Relaxed structures from a DFT study of a free-standing 1.17 nm thick (10-10) film of Ru (P63/mmc); 10 atomic layers, both faces Ru-terminated and cut 0.78 Å above the next layer, with 8.7 Cl atoms/nm² adsorbed in an ordered layer on the top face

They can include metastable forms, forms that only their symmetry keeps from distorting, and reference structures, such as a clean host or a free molecule. Many lattices were held, and may come from another functional.

A film (1 Cl and 10 Ru atoms), relaxed in PBEsol:
11
Lattice="2.7087 0 0 0 4.2646 0 0 0 25.2" pbc="T T F"
Ru 1.365 1.073 7.655
Ru 0.011 3.205 8.307
Ru 0.011 1.072 9.851
Ru 1.364 3.204 10.607
Ru 1.365 1.071 12.178
Ru 0.011 3.202 12.956
Ru 0.009 1.069 14.526
Ru 1.364 3.201 15.286
Ru 1.366 1.067 16.745
Ru 0.005 3.198 17.579
Cl 2.664 1.055 18.943

A film (1 Cl and 10 Ru atoms), relaxed in PBEsol:
11
Lattice="2.7087 0 0 0 4.2646 0 0 0 25.2" pbc="T T F"
Ru 1.365 1.073 7.674
Ru 0.011 3.205 8.324
Ru 0.009 1.073 9.868
Ru 1.363 3.204 10.632
Ru 1.364 1.07 12.203
Ru 0.008 3.203 12.966
Ru 0.003 1.07 14.545
Ru 1.356 3.2 15.298
Ru 1.355 1.065 16.802
Ru 2.707 3.203 17.607
Cl 2.701 3.181 19.816

A film (1 Cl and 10 Ru atoms), relaxed in PBEsol:
11
Lattice="2.7087 0 0 0 4.2646 0 0 0 25.2" pbc="T T F"
Ru 1.366 1.073 7.666
Ru 0.013 3.206 8.318
Ru 0.01 1.073 9.861
Ru 1.365 3.204 10.618
Ru 1.368 1.071 12.189
Ru 0.012 3.202 12.968
Ru 0.007 1.069 14.536
Ru 1.358 3.201 15.297
Ru 1.349 1.067 16.757
Ru 0.017 3.197 17.596
Cl 0.186 1.054 18.963

A film (1 Cl and 10 Ru atoms), relaxed in PBEsol:
11
Lattice="2.7087 0 0 0 4.2646 0 0 0 25.2" pbc="T T F"
Ru 1.36 1.006 7.649
Ru 0.006 3.138 8.3
Ru 0.006 1.006 9.844
Ru 1.36 3.138 10.612
Ru 1.36 1.006 12.175
Ru 0.006 3.138 12.938
Ru 0.006 1.006 14.524
Ru 1.36 3.138 15.28
Ru 1.36 1.006 16.757
Ru 0.006 3.138 17.602
Cl 1.36 3.138 19.51

A film (1 Cl and 10 Ru atoms), relaxed in PBEsol:
11
Lattice="2.7087 0 0 0 4.2646 0 0 0 25.2" pbc="T T F"
Ru 1.357 1.146 7.675
Ru 0.003 3.286 8.329
Ru 0.003 1.159 9.875
Ru 1.357 3.283 10.633
Ru 1.357 1.153 12.208
Ru 0.003 3.294 12.963
Ru 0.003 1.156 14.548
Ru 1.357 3.296 15.297
Ru 1.357 1.194 16.831
Ru 0.003 3.244 17.543
Cl 1.357 0.204 19.145

A film (1 Cl and 10 Ru atoms, net moment 0.1 μB), relaxed in r2SCAN:
11
Lattice="2.7087 0 0 0 4.2646 0 0 0 25.2" pbc="T T F"
Ru 1.357 1.26 7.565
Ru 0.003 3.392 8.247
Ru 0.003 1.26 9.794
Ru 1.357 3.393 10.575
Ru 1.357 1.262 12.143
Ru 0.003 3.395 12.925
Ru 0.003 1.264 14.516
Ru 1.357 3.396 15.28
Ru 1.357 1.265 16.772
Ru 0.003 3.397 17.648
Cl 1.357 3.397 19.583
